Simulation summary

| crystal | space group | case | functional | result |
|---|---|---|---|---|
| Ga2PBr | P3m1 | - | rev-vdW-DF2 | volumetric mass density 3.695 g/cm³; average nearest-neighbor distance ⟨d_NN⟩ 2.564 angstrom; unit-cell parameter a 3.911 angstrom; c-axis lattice parameter 33.96 angstrom; average of the 3 shortest interatomic distances from the Br site 2.797 angstrom |
| PdZrS4 | P2/m, No. 10 | - | rVV10 | volumetric mass density 4.309 g/cm³; average nearest-neighbor distance ⟨d_NN⟩ 2.492 angstrom; unit-cell parameter a 5.662 angstrom; lattice constant b 3.669 angstrom; c-axis lattice parameter 6.048 angstrom; cell angle beta (conventional cell) 91.84 degrees |
| NiW3 | Pm-3m, No. 221 | - | DFT (PBEsol) | volumetric mass density 17.57 g/cm³; average nearest-neighbor distance ⟨d_NN⟩ 2.732 angstrom; unit-cell parameter a 3.864 angstrom; average of the 12 shortest interatomic distances from the W site 2.732 angstrom |
| Ni4HCl | P2/m | - | DFT (PBE) | volumetric mass density 6.087 g/cm³; average nearest-neighbor distance ⟨d_NN⟩ 1.889 angstrom; unit-cell parameter a 4.002 angstrom; lattice constant b 2.808 angstrom; c-axis lattice parameter 6.837 angstrom; cell angle beta (conventional cell) 105.6 degrees |
| Ba2MnMoO6 | Fm-3m | +4.5% biaxial strain in the (001) plane | DFT (PBEsol) | volumetric mass density 6.345 g/cm³; average nearest-neighbor distance ⟨d_NN⟩ 2.132 angstrom; shortest Mn–neighbor distance in the first coordination shell 1.945 angstrom; maximum distance from Mn to its first-shell neighbors 2.232 angstrom; out-of-plane strain normal to (001) -3.168 % |
| TiScLa2O6 | P4/mmm, No. 123 | - | DFT (PBEsol) | volumetric mass density 6.197 g/cm³; average nearest-neighbor distance ⟨d_NN⟩ 2.132 angstrom; unit-cell parameter a 3.969 angstrom; c-axis lattice parameter 7.938 angstrom; average of the 6 shortest interatomic distances from the Ti site 1.966 angstrom |
| TiBi2MgO6 | R-3, No. 148 | - | DFT (PBEsol) | volumetric mass density 7.964 g/cm³; average nearest-neighbor distance ⟨d_NN⟩ 2.058 angstrom; unit-cell parameter a 5.636 angstrom; c-axis lattice parameter 13.33 angstrom; average of the 3 shortest interatomic distances from the Bi site 2.372 angstrom |
| Sn8CuPd | C222, No. 21 | - | DFT (PBEsol) | volumetric mass density 7.940 g/cm³; average nearest-neighbor distance ⟨d_NN⟩ 2.763 angstrom; unit-cell parameter a 6.364 angstrom; lattice constant b 11.55 angstrom; c-axis lattice parameter 6.372 angstrom; average of the 8 shortest interatomic distances from the Cu site 2.763 angstrom |